Calculated properties

compound & symmetry & functional & splitting of the top two valence bands [eV] \\
\hline
C6H3KN2O4 & Cc & r2SCAN+rVV10 & 0.00 \\
PaCsTeO6 & Imma & r2SCAN & 0.06 \\
ThAgTlCl6 & P-31c & r2SCAN+rVV10 & 0.03 \\
Cs4RbKSb2 & P-6m2 & r2SCAN+rVV10 & 0.08 \\
Sr2SnO9P2 & C2/c & r2SCAN & 0.00 \\
Tb3Li4SbS8 & R-3m & r2SCAN & 1.13 \\
C36H16N4O2 & P-1 & r2SCAN+rVV10 & 0.51 \\
C20H22N4O6 & P-1 & r2SCAN+rVV10 & 0.03 \\